{"formula": "hexagonal tantalum diboride", "case": "selenium substituting for boron, 1 in every 16 substituted", "xc": "MS2", "remark": "doubtful: it includes the strain energy of another functional's geometry", "substitutional energy [eV]": 7.77}
{"formula": "MgHf4In5", "sg": "P4/mmm", "xc": "PET-OMAD-S (machine-learned potential)", "remark": "without LO-TO splitting", "ω_max(Γ) [cm^-1]": 219}
{"formula": "tetragonal strontium titanium oxide", "case": "carbon substituting for oxygen (4-fold site), 1 in every 24 substituted", "xc": "PBEsol", "substitutional energy [eV]": 8.74}
{"formula": "UFe2P2", "sg": "I4/mmm", "xc": "r²SCAN", "remark": "doubtful", "spin polarization P close to the Fermi level [%]": -41.67, "largest single-site spin moment (m_max) [μ_B]": 2.147}
{"formula": "Ca8ZnCd3Si4", "sg": "Pm-3m", "xc": "PBEsol", "volume per atom [Å^3/atom]": 23.7}
{"formula": "Y2Cu3Zn4Al", "sg": "P-4m2", "case": "silicon substituting for aluminum, 1 in every 4 substituted", "xc": "SOGGA11", "electronic density of states near the Fermi level (within about 0.4 eV) [states/eV per atom]": 0.526}
{"formula": "La5ZnPb3", "sg": "P63/mcm", "xc": "HISS", "volume per atom [Å^3/atom]": 32.4}
{"formula": "V3W2Mo3 (100) surface", "sg": "Immm", "case": "6.1 Å slab", "xc": "r²SCAN", "surface energy γ [J/m^2]": 3.52}
{"formula": "ZrTiTa2Si8", "sg": "Pmm2", "case": "Mn substituting for Ti, 1 in 4", "xc": "PBEsol", "electronic density of states near the Fermi level (within about 0.4 eV) [states/eV per atom]": 0.409, "spin polarization P close to the Fermi level [%]": -3.91, "net spin magnetic moment per cell [μ_B]": 2.113, "largest single-site spin moment (m_max) [μ_B]": 1.800}
{"formula": "In5Te2Se2S", "sg": "R3m", "case": "iodine substituting for sulfur, 1 in every 4 substituted", "xc": "r²SCAN", "electronic density of states near the Fermi level (within about 0.4 eV) [states/eV per atom]": 0.357}
{"formula": "Be6NiZn", "sg": "R-3m", "xc": "PBEsol", "computed VBM–CBM gap [eV]": 0.00}
{"formula": "FeCo2PtNi4", "sg": "Pmmm", "case": "neutral nickel monovacancy (next to 4 Co, 4 Fe and 4 Ni), 32-site supercell, all Δμ = 0 relative to the elemental phases", "xc": "SevenNet-0 (machine-learned potential)", "defect formation energy [eV]": 1.24}